According to PBEsol on HSE06 geometries, Ta incorporated on the Hf sublattice next to Mg incorporated on the Hf sublattice in monoclinic HfO2 (P2_1/c) (charge -2, spin 1/2, about C1 symmetry, nucleus: Ta with 7 O at 1.98 to 2.25 Å, part of the defect and with the most spin) (remark: transition-metal guests' couplings missed their lab check; much of the isotropic part may be the PAW potential's error; the PAW potential made test molecules' isotropic parts too large; the orbital term is left out, and may be large; the isotropic part lacks core polarization) has an isotropic hyperfine coupling constant of ¹⁸¹Ta of -251 MHz.